DFT results

Q: What does DFT-r2SCAN give for MoCo2 (Immm) (+3% biaxial strain in the (001) plane)?
A: The DOS within ~0.2 eV of EF is 0.782 states/eV per atom, the average Fermi velocity is 3.591 10⁵ m/s, the spin polarization near EF is -33.48 %, the max. atomic spin moment ms is 1.512 μ_B, the strain-induced change in total energy is 26.34 meV atom⁻¹ and the mean in-plane stress σ∥ (positive = tensile) is 11.08 GPa.

Q: What does AM05 give for tetragonal V₂MoAu (#123) (lattice parameters set to Ti₂MoAu values)?
A: The calculated E_gap is 0.0 eV.

Task: estimate the DFT-HSE06 result for monoclinic Fe₅Ga (#12) (uniaxially strained by +1.6% along [010]).
Answer: net magnetization 2.3 μB/atom

Task: estimate the DFT-PBEsol result for LiHfIrSn (F-43m).
Answer: hole effective mass (harmonic mean over directions) 0.636 m0, modulus of rigidity (Hill average) 81.20 GPa, Young's modulus (Voigt–Reuss–Hill average) 207.7 GPa, elastic stiffness c11 225.3 GPa and elastic stiffness c12 122.0 GPa

Q: What does r²SCAN+SOC give for cubic PtRh₃ (#221)?
A: The atomic volume is 14 Å3/atom.

Q: What does PET-MAD-S 1.6 (machine-learned potential) give for tetragonal Be₂CuGaS₄ (#121) (remark: without LO-TO splitting)?
A: The ω_max(Γ) is 563 cm⁻¹.

Q: What does PET-MAD-S 1.6 (machine-learned potential) give for tetragonal CaScTaCu₂ (#119) (remark: doubtful: it relaxed to a cell whose proportions differ from the given one's by over 8%)?
A: The elastic stiffness c44 is 34.74 GPa, the Poisson's ratio (Hill) is 0.340, the polycrystalline longitudinal elastic wave velocity vl is 4.207 km s⁻¹, the aggregate shear-wave velocity VS is 2.072 km s⁻¹ and the Debye temperature ΘD from the average sound velocity is 255.0 K.

Q: What does r²SCAN0+SOC give for rhombohedral InGa₅AlAs₇ (#160)?
A: The calculated E_gap is 1.9 eV.